Simulation summary

| Crystal | Case | Theory | Remark | Result |
|---|---|---|---|---|
| amorphous Si$_3$N$_4$ film surface with NH$_2$ and NH site densities of 4.3 and 4.3 nm⁻², respectively | HfCl4 adsorbed on a full inhibitor layer of HCOOH (bound by HCOOH + NH2* → CHO2* + NH3; 4.3 per nm²), less one molecule per cell,, at a gas pressure of 10 Pa, in a 1.16 nm² simulation cell | transition-state theory on r2SCAN+rVV10 | not checked against measurements; one patch of a glass that a learned potential made; the slab has a lower form; with estimated vibrations | base-10 logarithm of the equilibrium fractional coverage of the intact adsorbate at 250 °C, without reactions 0.0 |
| amorphous SiO2 with 4.1 OH per nm² | bis(tert-butylimido)bis(dimethylamido)molybdenum adsorbed on a full inhibitor layer of trimethoxy(propyl)silane (bound by Si(nPr)(OMe)3 + H* → SiC5H13O2* + CH4O; 2.8 per nm²), less one molecule per cell,, 1.45 nm² cell, gas at 10 Pa | transition-state theory on optB88-vdW//r2SCAN+rVV10 | not checked against measurements; one patch of a glass that a learned potential made; the slab has a lower form; with estimated vibrations | base-10 logarithm of the equilibrium fractional coverage of the intact adsorbate at 250 °C, without reactions -3.6 |
| a-HfO$_2$ with a surface OH coverage of 6.7 per nm² | HfI4 adsorbed on a full inhibitor layer of butanethiol (bound by BuSH + OH* → C4H9S* + H2O; 3.3 per nm²), at a gas pressure of 10 Pa, in a 1.19 nm² simulation cell | transition-state theory on rev-vdW-DF2//r2SCAN+rVV10 | not checked against measurements; one patch of a glass that a learned potential made; with estimated vibrations | base-10 logarithm of the equilibrium fractional coverage of the intact adsorbate at 250 °C, without reactions -5.6 |
| amorphous Ta2O5 with 4.7 OH per nm² | MoF6 adsorbed, 1.27 nm² cell, gas at 10 Pa | transition-state theory on HSE06-D3(BJ)//r2SCAN+rVV10 | not checked against measurements; includes a surface proton's move; one patch of a glass that a learned potential made; the slab has a lower form | base-10 logarithm of the equilibrium fractional coverage of the intact adsorbate at 250 °C, without reactions -0.1 |
| bare Co(0001) | HfCl4 adsorbed on a full inhibitor layer of ethanol (bound by EtOH → C2H5O* + ½ H2; 5.4 per nm²), less one molecule per cell,, 1.47 nm² cell, gas at 10 Pa | transition-state theory on r2SCAN+rVV10 | not checked against measurements; it binds more strongly between the inhibitors; rates may be too high at low temperature; the reference layer relaxed to a lower form; with estimated vibrations | base-10 logarithm of the equilibrium fractional coverage of the intact adsorbate at 250 °C, without reactions -9.9 |
| clean Mo(110) surface | Mo(CO)6 adsorbed on a full inhibitor layer of butyl(dimethylamino)dimethylsilane (bound by SiMe2(nBu)(NMe2) → SiC8H20N* + ½ H2; 2.0 per nm²), at a gas pressure of 10 Pa, in a 1.54 nm² simulation cell | transition-state theory on r2SCAN+rVV10 | not checked against measurements; with estimated vibrations | base-10 logarithm of the equilibrium fractional coverage of the intact adsorbate at 250 °C, without reactions -8.3 |
| clean TiN (100) facet | MoCl5 adsorbed on a full inhibitor layer of acetic acid (bound by AcOH → C2H3O2* + ½ H2; 5.6 per nm²), less one molecule per cell,, at a gas pressure of 10 Pa, in a 1.78 nm² simulation cell | transition-state theory on r2SCAN+rVV10 | not checked against measurements; with estimated vibrations | base-10 logarithm of the equilibrium fractional coverage of the intact adsorbate at 400 °C, without reactions 0.0 |
| a-Al$_2$O$_3$ with a surface OH coverage of 7.2 per nm² | tricarbonyl(trimethylenemethane)ruthenium adsorbed on a full inhibitor layer of acetylacetone (enol) (bound by Hacac + OH* → C5H7O2* + H2O; 3.6 per nm²), at a gas pressure of 10 Pa, in a 1.11 nm² simulation cell | transition-state theory on optB88-vdW//r2SCAN+rVV10 | not checked against measurements; one patch of a glass that a learned potential made; the slab has a lower form; with estimated vibrations | base-10 logarithm of the equilibrium fractional coverage of the intact adsorbate at 250 °C, without reactions -7.5 |
| clean Ru(0001) surface | (1-ethyl-1,4-cyclohexadiene)(ethylbenzene)ruthenium adsorbed on a full inhibitor layer of trimethoxy(propyl)silane (bound by Si(nPr)(OMe)3 → SiC6H15O3* + ½ H2; 1.9 per nm²), less one molecule per cell,, at a gas pressure of 10 Pa, in a 1.57 nm² simulation cell | transition-state theory on optB88-vdW//r2SCAN+rVV10 | not checked against measurements; with estimated vibrations | base-10 logarithm of the equilibrium fractional coverage of the intact adsorbate at 250 °C, without reactions -0.2 |
| a-MoO$_3$ with 4.1 OH/nm² (Mo native oxide model) | HfCl4 adsorbed, at a gas pressure of 10 Pa, in a 1.46 nm² simulation cell | transition-state theory on ωB97M-V//r2SCAN+rVV10 | not checked against measurements; one patch of a glass that a learned potential made | base-10 logarithm of the equilibrium fractional coverage of the intact adsorbate at 250 °C, without reactions -3.8 |
| bare W(110) | bis(tert-butylimido)bis(dimethylamido)molybdenum adsorbed on a full inhibitor layer of pyridine (bound by pyridine → C5H4N* + ½ H2; 4.7 per nm²), less one molecule per cell,, 1.48 nm² cell, gas at 10 Pa | transition-state theory on r2SCAN+rVV10 | not checked against measurements; with estimated vibrations | base-10 logarithm of the equilibrium fractional coverage of the intact adsorbate at 250 °C, without reactions -4.9 |
| clean Cu(111) surface | trichloro(cyclopentadienyl)hafnium adsorbed, at a gas pressure of 10 Pa, in a 0.88 nm² simulation cell | transition-state theory on optB88-vdW//r2SCAN+rVV10 | not checked against measurements | base-10 logarithm of the equilibrium fractional coverage of the intact adsorbate at 250 °C, without reactions -7.6 |
| amorphous TiO2 with 4.1 OH per nm² | HfCl4 adsorbed on a full inhibitor layer of butanethiol (bound by BuSH + OH* → C4H9S* + H2O; 2.7 per nm²), less one molecule per cell,, 1.46 nm² cell, gas at 10 Pa | transition-state theory on HSE06-D3(BJ)//r2SCAN+rVV10 | not checked against measurements; one patch of a glass that a learned potential made; with estimated vibrations | base-10 logarithm of the equilibrium fractional coverage of the intact adsorbate at 250 °C, without reactions 0.0 |